With r²SCAN+rVV10, we obtain for an isolated slab with 8 metal-atom layers built from bulk P42/nmc Hf₀.₅Zr₀.₅O₂ in the (100) orientation (indexing cell 3.6 × 3.6 × 5.2 Å, alternate-plane Hf/Zr order, substitution per face: 1 × (2 F for one O) per 37 Å²) (remark: not checked against measurements; it may have no barrier to the lower form; only metastable) a mean cation q_Bader (cation layer 1 from the surface, two-face average) of 2.66 e, a mean cation q_Bader (cation layer 2 from the surface, two-face average) of 2.68 e, a mean cation q_Bader (cation layer 3 from the surface, two-face average) of 2.67 e and a mean cation q_Bader (cation layer 4 from the surface, two-face average) of 2.68 e. Calculations on a freestanding ZrO₂ membrane with (011) faces and 8 cation layers, derived from the monoclinic P21/c polymorph (per face and per 38 Å² cell: 2 O exchanged, each for 2 F) with r²SCAN+rVV10 (remark: not checked against measurements) yield a mean cation q_Bader (cation layer 1 from the surface, two-face average) of 2.73 e, a mean cation q_Bader (cation layer 2 from the surface, two-face average) of 2.69 e, a mean cation q_Bader (cation layer 3 from the surface, two-face average) of 2.67 e and a mean cation q_Bader (cation layer 4 from the surface, two-face average) of 2.67 e. Calculations on a Pca2_1 HfO₂ (010) slab in vacuum (6 cation layers) (polar axis ∥ c, 2 O removed and 2 NH put in instead at each surface of a 26 Å² cell) with r²SCAN+rVV10 (remark: not checked against measurements) yield a mean cation q_Bader (cation layer 1 from the surface, two-face average) of 2.52 e, a mean cation q_Bader (cation layer 2 from the surface, two-face average) of 2.63 e and a mean cation q_Bader (cation layer 3 from the surface, two-face average) of 2.66 e. Calculations on the 6-cation-layer free-standing (001) slab of C2/m θ-Al₂O₃ (indices referred to a 11.8 × 2.9 × 5.6 Å cell, in-plane lattice parameters optimized, as-cut areas used, clean surfaces) with r²SCAN+rVV10 (remark: not checked against measurements; the film left that phase as it relaxed, and what it became depends on the search) yield a mean cation q_Bader (cation layer 1 from the surface, two-face average) of 2.48 e, a mean cation q_Bader (cation layer 2 from the surface, two-face average) of 2.52 e and a mean cation q_Bader (cation layer 3 from the surface, two-face average) of 2.51 e.